According to HSE06 on r2SCAN geometries, an O atom (bonded to 1 In and 3 Zn; 3.87 Å from the defect) at interstitial H (charge -1; as a hydroxyl; nearest metals Zn at 2.5 Å, In at 2.6 Å, Zn at 2.9 Å, In at 2.9 Å and Zn at 3.4 Å) in amorphous indium gallium zinc oxide with an atomic ratio of In:Ga:Zn = 1:1:4 (remark: such values missed their lab check; a learned potential made the glass; metals trap two of the electrons, and in HSE06 such forms are almost never as stable as charge +1; includes a lasting rearrangement of the glass) has an electric quadrupole coupling constant C_Q of the O-17 nucleus of -3.34 MHz.

According to LAK on r2SCAN geometries, an O atom (bonded to 1 Ga and 2 Zn; 2.75 Å from the defect) at an O vacancy with one H 3.1 Å away (charge -1; as H on metal; the missing O was bonded to 3 Ga; the metals nearest to the vacant site are Ga at 1.6 Å, Ga at 2.3 Å, Ga at 2.6 Å, Ga at 3.0 Å and Zn at 3.2 Å) in amorphous In-Ga-Zn oxide (In:Ga:Zn = 1:4:1) (remark: such values missed their lab check; a learned potential made the glass; it may ionize in a larger cell; metals trap two of the electrons, and in HSE06 such forms are almost never as stable as charge +1; includes a lasting rearrangement of the glass) has an electric quadrupole coupling constant C_Q of the O-17 nucleus of 3.82 MHz.

At the LAK on r2SCAN geometries level, an O atom (bonded to 2 Ga and 1 Zn; to 2 Ga and 2 Zn without the defect; 3.75 Å from the defect) at an O vacancy holding one H (charge -1; as H on metal; the missing O was bonded to 2 Ga and 1 Zn; nearest metals Ga at 1.7 Å, Zn at 2.0 Å, Ga at 2.5 Å, Zn at 3.0 Å and Ga at 3.1 Å) in Ga-Zn-O in the amorphous phase (Ga:Zn at. ratio 2:1) (remark: such values missed their lab check; a learned potential made the glass; metals trap two of the electrons) shows an electric quadrupole coupling constant C_Q of the O-17 nucleus of 3.42 MHz.

According to r²SCAN, an O atom (bonded to 2 Ga and 1 Zn; 2.87 Å from the defect) at an O vacancy with one H 2.1 Å away (charge -1; as H on metal; the missing O was bonded to 3 Ga; the metals nearest to the vacant site are Ga at 1.5 Å, Ga at 1.6 Å, Ga at 2.1 Å, Ga at 3.2 Å and Zn at 3.3 Å) in Ga-Zn-O in the amorphous phase (Ga:Zn at. ratio 5:1) (remark: such values missed their lab check; a learned potential made the glass; metals trap two of the electrons) has an electric quadrupole coupling constant C_Q of the O-17 nucleus of 5.42 MHz and an asymmetry parameter η of the electric field gradient tensor of 0.81.

At the HSE06 on r2SCAN geometries level, an O atom (bonded to 3 In and 1 Ga; 3.43 Å from the defect) at an O vacancy holding two H (charge 0; as two H on metals; the missing O was bonded to 3 In and 1 Ga; nearest metals Ga at 2.1 Å, In at 2.2 Å, In at 2.2 Å, In at 2.3 Å and In at 3.6 Å) in In-Ga-O in the amorphous phase (In:Ga at. ratio 3:1) (remark: such values missed their lab check; a learned potential made the glass) shows an electric quadrupole coupling constant C_Q of the O-17 nucleus of -2.45 MHz.

At the LAK on r2SCAN geometries level, an O atom (bonded to 3 In and 1 Ga at 1.84 to 2.53 Å) in In-Ga-O in the amorphous phase (In:Ga at. ratio 1:2) (defect-free, quenched sample 4) (remark: such values missed their lab check; a learned potential made the glass) shows an electric quadrupole coupling constant C_Q of the O-17 nucleus of -1.44 MHz.

At the LAK on r2SCAN geometries level, an O atom (bonded to 2 In and 2 Zn; 3.75 Å from the defect) at interstitial H (charge -1; as a hydroxyl; nearest metals Ga at 2.3 Å, Zn at 2.4 Å, Zn at 2.7 Å, In at 2.8 Å and Ga at 2.8 Å) in amorphous In-Ga-Zn oxide (In:Ga:Zn = 1:3:2) (remark: such values missed their lab check; a learned potential made the glass; metals trap two of the electrons, and in HSE06 such forms are almost never as stable as charge +1; includes a lasting rearrangement of the glass; the sign means little, as η is near 1) shows an electric quadrupole coupling constant C_Q of the O-17 nucleus of 1.67 MHz.

According to HSE06 on r2SCAN geometries, an O atom (bonded to 1 In and 3 Ga; to 1 In and 2 Ga without the defect; 3.24 Å from the defect) at an O vacancy holding one H (charge -1; as H on metal; the missing O was bonded to 2 In and 1 Ga; nearest metals Ga at 1.5 Å, In at 2.0 Å, In at 2.6 Å, In at 3.2 Å and Ga at 3.2 Å) in In-Ga-O in the amorphous phase (In:Ga at. ratio 2:1) (remark: such values missed their lab check; a learned potential made the glass; it may ionize in a larger cell; metals trap two of the electrons, and in HSE06 such forms are almost never as stable as charge +1) has an electric quadrupole coupling constant C_Q of the O-17 nucleus of 3.35 MHz.

At the LAK on r2SCAN geometries level, an O atom (bonded to 2 In and 1 Zn; 3.08 Å from the defect) at an O vacancy (charge +2; the missing O was bonded to 2 In and 2 Zn; nearest metals Zn at 2.4 Å, In at 2.6 Å, Zn at 2.6 Å, In at 2.7 Å and In at 3.3 Å) in amorphous indium gallium zinc oxide with an atomic ratio of In:Ga:Zn = 5:1:3 (remark: such values missed their lab check; a learned potential made the glass; includes a lasting rearrangement of the glass) shows an electric quadrupole coupling constant C_Q of the O-17 nucleus of 4.59 MHz.

At the r²SCAN level, an O atom (bonded to 2 Ga and 1 Zn; 3.56 Å from the defect) at an O vacancy (charge +2; the missing O was bonded to 1 Ga and 3 Zn; nearest metals Ga at 2.0 Å, Zn at 2.1 Å, Zn at 2.7 Å, Zn at 2.8 Å and Ga at 3.4 Å) in amorphous indium gallium zinc oxide with an atomic ratio of In:Ga:Zn = 1:3:6 (remark: such values missed their lab check; a learned potential made the glass) shows an electric quadrupole coupling constant C_Q of the O-17 nucleus of 4.27 MHz and an asymmetry parameter η of the electric field gradient tensor of 0.76.

According to HSE06 on r2SCAN geometries, an O atom (bonded to 2 In and 1 Ga; 1.96 Å from the defect) at an O vacancy (charge +2; the missing O was bonded to 1 In and 2 Ga; nearest metals In at 2.3 Å, Ga at 2.3 Å, Ga at 2.4 Å, In at 2.9 Å and In at 3.4 Å) in amorphous indium gallium zinc oxide with an atomic ratio of In:Ga:Zn = 3:2:1 (remark: such values missed their lab check; a learned potential made the glass; includes a lasting rearrangement of the glass; the sign means little, as η is near 1) has an electric quadrupole coupling constant C_Q of the O-17 nucleus of 5.78 MHz.

At the r2SCAN with semicore states level, an O atom (bonded to 1 In, 1 Ga and 1 Zn at 1.86 to 2.13 Å) in amorphous indium gallium zinc oxide with an atomic ratio of In:Ga:Zn = 2:3:1 (defect-free, quenched sample 6) (remark: such values missed their lab check; a learned potential made the glass) shows an electric quadrupole coupling constant C_Q of the O-17 nucleus of -1.94 MHz.

According to LAK on r2SCAN geometries, an O atom (bonded to 1 In, 1 Ga and 2 Zn at 1.87 to 2.34 Å) in amorphous In-Ga-Zn oxide (In:Ga:Zn = 2:1:3) (defect-free, quenched sample 7) (remark: such values missed their lab check; a learned potential made the glass) has an electric quadrupole coupling constant C_Q of the O-17 nucleus of -1.27 MHz.

At the HSE06 on r2SCAN geometries level, an O atom (bonded to 2 In and 2 Zn; 3.04 Å from the defect) at an O vacancy holding one H (charge -1; as H on metal; the missing O was bonded to 2 In and 2 Zn; nearest metals Zn at 1.8 Å, Zn at 2.0 Å, In at 2.1 Å, In at 2.6 Å and Zn at 3.8 Å) in InGaZnO4 with an amorphous structure (remark: such values missed their lab check; a learned potential made the glass; it may ionize in a larger cell; metals trap two of the electrons, and in HSE06 such forms are almost never as stable as charge +1) shows an electric quadrupole coupling constant C_Q of the O-17 nucleus of -3.35 MHz.

According to HSE06 on r2SCAN geometries, an O atom (bonded to 1 In and 3 Zn; 2.98 Å from the defect) at an O vacancy (charge +2; the missing O was bonded to 4 In; nearest metals In at 2.2 Å, In at 2.3 Å, In at 2.4 Å, In at 2.8 Å and Zn at 3.2 Å) in In-Zn-O in the amorphous phase (In:Zn at. ratio 1:1) (remark: such values missed their lab check; a learned potential made the glass) has an electric quadrupole coupling constant C_Q of the O-17 nucleus of -1.07 MHz.

According to r²SCAN, an O atom (bonded to 2 Ga and 1 Zn; 3.39 Å from the defect) at interstitial H (charge -1; as a hydroxyl; nearest metals Zn at 2.5 Å, Zn at 2.6 Å, Zn at 3.0 Å, Ga at 3.0 Å and Zn at 3.2 Å) in Ga-Zn-O in the amorphous phase (Ga:Zn at. ratio 1:1) (remark: such values missed their lab check; a learned potential made the glass; metals trap two of the electrons) has an electric quadrupole coupling constant C_Q of the O-17 nucleus of 4.88 MHz and an asymmetry parameter η of the electric field gradient tensor of 0.28.

At the HSE06 on r2SCAN geometries level, an O atom (bonded to 2 In and 1 Zn; to 2 In and 2 Zn without the defect; 3.13 Å from the defect) at interstitial H (charge -1; as a hydroxyl; nearest metals In at 2.4 Å, In at 2.7 Å, In at 2.7 Å, In at 3.3 Å and In at 3.4 Å) in amorphous In-Zn oxide (In:Zn = 2:1) (remark: such values missed their lab check; a learned potential made the glass; it may ionize in a larger cell; metals trap two of the electrons, and in HSE06 such forms are almost never as stable as charge +1) shows an electric quadrupole coupling constant C_Q of the O-17 nucleus of 2.99 MHz.

At the HSE06 on r2SCAN geometries level, an O atom (bonded to 1 In and 2 Zn; 3.94 Å from the defect) at interstitial H (charge -1; as H on metal; nearest metals Zn at 1.6 Å, In at 2.3 Å, In at 2.6 Å, Zn at 3.7 Å and Ga at 3.7 Å) in amorphous In-Ga-Zn oxide (In:Ga:Zn = 3:1:1) (remark: such values missed their lab check; a learned potential made the glass; usually not the lowest form at this charge; includes a lasting rearrangement of the glass) shows an electric quadrupole coupling constant C_Q of the O-17 nucleus of 4.58 MHz.

According to HSE06 on r2SCAN geometries, an O atom (bonded to 4 In; 3.40 Å from the defect) at an O vacancy with one H 2.3 Å away (charge -1; as H on metal; the missing O was bonded to 3 In and 1 Ga; the metals nearest to the vacant site are Ga at 1.8 Å, In at 2.1 Å, In at 2.3 Å, In at 2.7 Å and Zn at 3.0 Å) in amorphous indium gallium zinc oxide with an atomic ratio of In:Ga:Zn = 3:1:2 (remark: such values missed their lab check; a learned potential made the glass; the structure isn't a minimum in HSE06; it may ionize in a larger cell; metals trap two of the electrons, and in HSE06 such forms are almost never as stable as charge +1) has an electric quadrupole coupling constant C_Q of the O-17 nucleus of 3.61 MHz.

According to r²SCAN, an O atom (bonded to 3 Ga; 2.92 Å from the defect) at an O vacancy holding one H (charge +1; as H on metal; the missing O was bonded to 1 In and 2 Ga; nearest metals Ga at 1.9 Å, In at 2.1 Å, Ga at 2.4 Å, Zn at 2.8 Å and In at 3.6 Å) in amorphous indium gallium zinc oxide with an atomic ratio of In:Ga:Zn = 1:2:1 (remark: such values missed their lab check; a learned potential made the glass) has an electric quadrupole coupling constant C_Q of the O-17 nucleus of 5.20 MHz and an asymmetry parameter η of the electric field gradient tensor of 0.84.

According to HSE06 on r2SCAN geometries, an O atom (bonded to 3 Ga; 2.76 Å from the defect) at an O vacancy with two H 4.2 and 7.2 Å away (charge +2; as one H on metal and a hydroxyl; the missing O was bonded to 3 Ga; the metals nearest to the vacant site are Ga at 1.9 Å, Ga at 2.2 Å, Ga at 2.3 Å, Ga at 3.0 Å and Ga at 3.0 Å) in In-Ga-O in the amorphous phase (In:Ga at. ratio 1:5) (remark: such values missed their lab check; a learned potential made the glass) has an electric quadrupole coupling constant C_Q of the O-17 nucleus of 5.99 MHz.

According to r²SCAN, an O atom (neighbours In at 2.06 Å (which has 4 O), In at 2.10 Å (6 O), In at 2.23 Å (5 O); 2.81 Å from the defect) at interstitial H (charge -1; as H on metal; nearest metals Zn at 1.6 Å, In at 1.9 Å, Ga at 3.4 Å, Zn at 3.5 Å and Zn at 3.5 Å) in amorphous In-Ga-Zn oxide (In:Ga:Zn = 2:1:2) (remark: such values missed their lab check; a learned potential made the glass; usually not the lowest form at this charge) has an electric quadrupole coupling constant C_Q of the O-17 nucleus of 2.71 MHz and an asymmetry parameter η of the electric field gradient tensor of 0.16.

According to LAK on r2SCAN geometries, an O atom (bonded to 1 In and 2 Ga; 3.54 Å from the defect) at an O vacancy with one H 4.3 Å away (charge -1; as H on metal; the missing O was bonded to 1 In and 2 Ga; the metals nearest to the vacant site are Ga at 1.6 Å, Ga at 1.7 Å, In at 1.8 Å, Ga at 2.7 Å and Ga at 4.2 Å) in amorphous In-Ga oxide (In:Ga = 1:1) (remark: such values missed their lab check; a learned potential made the glass; metals trap two of the electrons, and in HSE06 such forms are almost never as stable as charge +1) has an electric quadrupole coupling constant C_Q of the O-17 nucleus of 5.38 MHz.

At the r²SCAN level, an O atom (bonded to 4 Zn; 2.81 Å from the defect) at an O vacancy with one H 3.2 Å away (charge -1; as H on metal; the missing O was bonded to 4 Zn; the metals nearest to the vacant site are Zn at 1.5 Å, Zn at 1.6 Å, Zn at 2.0 Å, Zn at 2.7 Å and Zn at 3.2 Å) in In-Zn-O in the amorphous phase (In:Zn at. ratio 1:3) (remark: such values missed their lab check; a learned potential made the glass; it may ionize in a larger cell; metals trap two of the electrons, and in HSE06 such forms are almost never as stable as charge +1) shows an electric quadrupole coupling constant C_Q of the O-17 nucleus of -0.91 MHz and an asymmetry parameter η of the electric field gradient tensor of 0.86.

According to r²SCAN, an O atom (bonded to 2 In and 2 Zn; 3.81 Å from the defect) at interstitial H (charge -1; as H on metal; nearest metals Zn at 1.6 Å, In at 1.9 Å, Zn at 2.1 Å, Zn at 2.6 Å and Zn at 3.2 Å) in In-Zn-O in the amorphous phase (In:Zn at. ratio 1:2) (remark: such values missed their lab check; a learned potential made the glass; usually not the lowest form at this charge) has an electric quadrupole coupling constant C_Q of the O-17 nucleus of -2.39 MHz and an asymmetry parameter η of the electric field gradient tensor of 0.44.

At the LAK on r2SCAN geometries level, an O atom (bonded to 4 Zn at 1.87 to 2.06 Å) in Ga-Zn-O in the amorphous phase (Ga:Zn at. ratio 1:2) (defect-free, quenched sample 4) (remark: such values missed their lab check; a learned potential made the glass) shows an electric quadrupole coupling constant C_Q of the O-17 nucleus of -2.59 MHz.

At the LAK on r2SCAN geometries level, an O atom (bonded to 3 In and 1 Zn; 3.39 Å from the defect) at an O vacancy (charge +2; the missing O was bonded to 3 In; nearest metals In at 2.5 Å, In at 2.6 Å, In at 2.6 Å, In at 3.4 Å and In at 3.4 Å) in amorphous In-Zn oxide (In:Zn = 5:1) (remark: such values missed their lab check; a learned potential made the glass) shows an electric quadrupole coupling constant C_Q of the O-17 nucleus of 2.42 MHz.

At the HSE06 on r2SCAN geometries level, an O atom (bonded to 3 In and 1 Zn; 3.58 Å from the defect) at interstitial H (charge +1; as a hydroxyl; nearest metals In at 2.4 Å, Zn at 2.5 Å, In at 2.6 Å, In at 2.7 Å and In at 3.0 Å) in amorphous indium gallium zinc oxide with an atomic ratio of In:Ga:Zn = 5:1:6 (remark: such values missed their lab check; a learned potential made the glass) shows an electric quadrupole coupling constant C_Q of the O-17 nucleus of 2.65 MHz.

At the LAK on r2SCAN geometries level, an O atom (bonded to 4 In at 2.16 to 2.23 Å) (the higher in coupling of 2 such) in In2O3 with an amorphous structure (defect-free, quenched sample 7) (remark: such values missed their lab check; a learned potential made the glass; the sign means little, as η is near 1) shows an electric quadrupole coupling constant C_Q of the O-17 nucleus of -1.59 MHz.

At the LAK on r2SCAN geometries level, an O atom (bonded to 2 In and 1 Ga; 2.94 Å from the defect) at interstitial H (charge -1; as a hydroxyl; nearest metals Ga at 2.7 Å, Zn at 2.7 Å, In at 2.8 Å, In at 3.0 Å and In at 3.2 Å) in amorphous indium gallium zinc oxide with an atomic ratio of In:Ga:Zn = 10:1:1 (remark: such values missed their lab check; a learned potential made the glass; it may ionize in a larger cell; metals trap two of the electrons, and in HSE06 such forms are almost never as stable as charge +1; includes a lasting rearrangement of the glass) shows an electric quadrupole coupling constant C_Q of the O-17 nucleus of 4.89 MHz.

According to LAK on r2SCAN geometries, an O atom (bonded to 3 Ga; 2.89 Å from the defect) at an O vacancy (charge +2; the missing O was bonded to 3 Ga; nearest metals Ga at 2.3 Å, Ga at 2.3 Å, Ga at 2.5 Å, Ga at 3.1 Å and Ga at 3.1 Å) in Ga2O3 with an amorphous structure (remark: such values missed their lab check; a learned potential made the glass) has an electric quadrupole coupling constant C_Q of the O-17 nucleus of 5.40 MHz.

At the LAK on r2SCAN geometries level, an O atom (bonded to 1 Ga and 3 Zn; 2.77 Å from the defect) at an O vacancy (charge 0; the missing O was bonded to 2 Ga and 1 Zn; nearest metals Ga at 1.5 Å, Ga at 1.5 Å, Zn at 2.1 Å, Zn at 3.0 Å and Zn at 3.4 Å) in Ga-Zn-O in the amorphous phase (Ga:Zn at. ratio 1:5) (remark: such values missed their lab check; a learned potential made the glass) shows an electric quadrupole coupling constant C_Q of the O-17 nucleus of 4.22 MHz.